Computed values

| crystal | system | functional | remark | result |
|---|---|---|---|---|
| gas-phase reaction In(OMe)3 + H2S → In(OMe)2(SH) + MeOH | - | ωB97M(2)//PBE0-D3(BJ) | not checked against measurements; the reactants first form a complex; the barrier from the reactants' complex may be much higher | single-step enthalpy of the transition state relative to separated reactants at 298 K -44.7 kJ mol⁻¹ |
| the gas-phase reaction P(NMe2)3 + H2O → P(NMe2)2(OH) + HNMe2 | - | ωB97M-V//PBE0-D3(BJ) | not checked against measurements; the barrier from the reactants' complex may be much higher | single-step enthalpy of the transition state relative to separated reactants at 298 K 121.5 kJ mol⁻¹; single-step activation free energy from separated reactants at 298 K and 1 bar 171 kJ mol⁻¹; single-step activation free energy from separated reactants at 500 K and 1 bar 204 kJ mol⁻¹; single-step activation free energy from separated reactants at 700 K and 1 bar 237 kJ mol⁻¹ |
| the gas-phase reaction Al(N(CH3)2)2F → AlH(N(CH3)2)F + CH3NCH2 | - | optB88-vdW//PBE0-D3(BJ) | the same calculation in ωB97M-V missed its lab check on main-group barriers | enthalpy barrier at 298 K for one step 152.4 kJ mol⁻¹ |
| silyl-transfer reaction NbCl$_{5}$ + SiH$_{4}$ → Nb(SiH$_{3}$)Cl$_{4}$ + HCl in the gas phase | - | PW6B95-D3(BJ)//ωB97X-D3(BJ) | not checked against measurements | enthalpy barrier at 298 K with respect to the free reactants on the singlet potential energy surface 112.9 kJ mol⁻¹ |
| gas-phase reaction Co(EtCp)2 + H2O → Co(EtCp)(OH) + EtCpH | - | PBE0-D3(BJ) | not checked against measurements; a ground state's spin is unsure; the products need a change of spin; the barrier from the reactants' complex may be much higher | single-step enthalpy of the transition state relative to separated reactants at 298 K 104.0 kJ mol⁻¹; activation entropy at 298 K and 1 bar for a single step, relative to separated reactants -138 J/(mol K) |
| the gas-phase reaction BCl2(NEtMe) → BCl2(NHMe) + C2H4 | - | PBE0-D3(BJ) | not checked against measurements | one-step enthalpic barrier at 298 K 336.0 kJ mol⁻¹; entropy of activation at 298 K and 1 bar (one step) 12 J/(mol K) |
| gas-phase reaction SiH2Cl2 + NH3 → SiHCl2(NH2) + H2 | - | CCSD(T)//PBE0-D3(BJ) | not checked against measurements; the barrier from the reactants' complex may be much higher | single-step enthalpy of the transition state relative to separated reactants at 298 K 154.7 kJ mol⁻¹ |
| the gas-phase protolysis IrF6 + (CH3)3CNH2 → Ir((CH3)3CNH)F5 + HF | - | ωB97M-V//ωB97X-D3(BJ) | this method missed its lab check on activation energies; strong spin-orbit coupling is left out | activation enthalpy ΔH‡ at 298 K (quartet pathway, relative to isolated reactants) 30.2 kJ mol⁻¹ |
| the gas-phase reaction SiH3(NEt2) + HF → SiH2F(NEt2) + H2 | - | CCSD(T)//PBE0-D3(BJ) | not checked against measurements; the barrier from the reactants' complex may be much higher | single-step enthalpy of the transition state relative to separated reactants at 298 K 105.0 kJ mol⁻¹ |
| gas-phase protolysis Rh(C2H4)2(acac) + HCl → Rh(C2H4)2Cl + Hacac | Hacac: acetylacetone (enol), acac: acetylacetonate | PBE0-D3(BJ)//ωB97X-D3(BJ) | the same calculation in ωB97M-V missed its lab check on activation energies; the saddle lies below the separated products | enthalpy barrier at 298 K with respect to the free reactants on the singlet potential energy surface 15.9 kJ mol⁻¹ |
| the gas-phase addition MoOF4 + SiH2Cl2 → Mo(SiH2ClO)ClF4 | - | ωB97M-V//ωB97X-D3(BJ) | not checked against measurements | enthalpy barrier at 298 K with respect to the free reactants on the singlet potential energy surface 117.2 kJ mol⁻¹ |
| the gas-phase reaction GaEt3 + H2O → GaEt2(OH) + C2H6 | - | CCSD(T)//PBE0-D3(BJ) | not checked against measurements; the barrier from the reactants' complex may be much higher | single-step enthalpy of the transition state relative to separated reactants at 298 K 45.3 kJ mol⁻¹ |
| the gas-phase silylation Al(N(CH3)2)3 + SiH4 → Al(N(CH3)2)2(SiH3) + HN(CH3)2 | - | r2SCAN-D4//ωB97X-D3(BJ) | not checked against measurements | enthalpy barrier at 298 K with respect to the free reactants on the singlet potential energy surface 81.8 kJ mol⁻¹ |
| gas-phase reaction Al(tBu)3 + HF → Al(tBu)2F + isobutane | - | r2SCAN-D4//PBE0-D3(BJ) | not checked against measurements; the reactants first form a complex; the barrier from the reactants' complex may be much higher | single-step enthalpy of the transition state relative to separated reactants at 298 K -41.8 kJ mol⁻¹ |
| gas-phase reaction SnH3(OiPr) → SnH2 + iPrOH | - | CCSD(T)//PBE0-D3(BJ) | not checked against measurements | one-step enthalpic barrier at 298 K 190.0 kJ mol⁻¹ |
| reaction of HfCl$_{4}$ with N$_{2}$H$_{4}$ to form Hf(NH$_{2}$NH)Cl$_{3}$ and HCl in the gas phase | - | PBE0-D3(BJ)//ωB97X-D3(BJ) | the same calculation in ωB97M-V missed its lab check on activation energies; the saddle lies below the separated products | enthalpy barrier at 298 K with respect to the free reactants on the singlet potential energy surface 10.3 kJ mol⁻¹ |
| the gas-phase protolysis SiH(CH3)3 + HCl → SiCl(CH3)3 + H2 | - | PW6B95-D3(BJ)//ωB97X-D3(BJ) | the same calculation in ωB97M-V missed its lab check on activation energies | enthalpy barrier at 298 K with respect to the free reactants on the singlet potential energy surface 118.6 kJ mol⁻¹ |
| gas-phase reaction Ga(vinyl)Cl2 → GaHCl2 + C2H2 | - | ωB97M(2)//PBE0-D3(BJ) | not checked against measurements | one-step enthalpic barrier at 298 K 253.6 kJ mol⁻¹ |
| gas-phase reaction AlH2(iPr) → AlH + C3H8 | - | PBE0-D3(BJ) | not checked against measurements | one-step enthalpic barrier at 298 K 214.1 kJ mol⁻¹; entropy of activation at 298 K and 1 bar (one step) -16 J/(mol K) |
| gas-phase reaction TeH(OtBu) → TeH(OH) + Me2C=CH2 | - | ωB97M-V//PBE0-D3(BJ) | not checked against measurements | one-step enthalpic barrier at 298 K 226.1 kJ mol⁻¹; Δ‡G (one step, 298 K, 1 bar) 222 kJ mol⁻¹; Δ‡G (one step, 500 K, 1 bar) 220 kJ mol⁻¹; Δ‡G (one step, 700 K, 1 bar) 217 kJ mol⁻¹ |
| gas-phase reaction GeMe3(NEtMe) → GeMe3(NHMe) + C2H4 | - | PBE0-D3(BJ) | not checked against measurements | one-step enthalpic barrier at 298 K 251.4 kJ mol⁻¹; entropy of activation at 298 K and 1 bar (one step) -1 J/(mol K) |
| gas-phase reaction SnH3(iPr) → SnH4 + propene | - | CCSD(T)//PBE0-D3(BJ) | not checked against measurements | one-step enthalpic barrier at 298 K 348.5 kJ mol⁻¹ |
| gas-phase reaction InMe2(NHiPr) → InHMe2 + HN=CMe2 | - | ωB97M-V//PBE0-D3(BJ) | not checked against measurements | one-step enthalpic barrier at 298 K 118.8 kJ mol⁻¹; Δ‡G (one step, 298 K, 1 bar) 123 kJ mol⁻¹; Δ‡G (one step, 500 K, 1 bar) 124 kJ mol⁻¹; Δ‡G (one step, 700 K, 1 bar) 125 kJ mol⁻¹ |
| gas-phase oxidative addition MoCp2 + CH3OH → MoH(CH3O)Cp2 | - | r2SCAN-D4//ωB97X-D3(BJ) | the same calculation in ωB97M-V missed its lab check on activation energies | Δ‡H at 298 K (triplet PES, referenced to separated reactants) 95.5 kJ mol⁻¹ |